Computed values

When a sheet of ZrMoS4 in Pmma (1 layer) is calculated with SevenNet-0 (machine-learned potential) (remark: doubtful: it includes the strain energy of another functional's geometry), the formation energy is -1.1 eV/atom.
When LaPtGa in P-62m is calculated with DFT (r2SCAN), the volume is 22 Å³/atom.
We ran DFT-PBEsol on the (110) surface of RuIrSi₂ in P4/mmm (film thickness 10.5 Å) and found that its density of states within about 0.2 eV of the Fermi level is 0.329 states/eV per atom.
We ran EAM (force field) on MgPb in Pmma (remark: doubtful: it relaxed to a cell whose proportions differ from the given one's by over 8%) and found that its volume is 26 Å³/atom.
When the (010) surface of HfTiSi₂ in P2₁/m (film thickness 3.7 Å) is calculated with MACE-MPA-0 (machine-learned potential), the surface energy is 1.8 J/m2.
We ran DFT-PBEsol on the (11-20) surface of TiBi2AlO6 in R-3 (11.1 Å film) and found that its electron affinity is 3.7 eV.
When MgZn₃O₄ in Pm-3m is calculated with PET-OMat-S (machine-learned potential), the elastic Debye temperature is 536.5 K.
When the (010) surface of Ge₅STe₄ in Cm (film thickness 8.1 Å) is calculated with DFT-PBE (remark: doubtful: it includes the strain energy of another functional's geometry), the surface energy is 0.2 J/m2.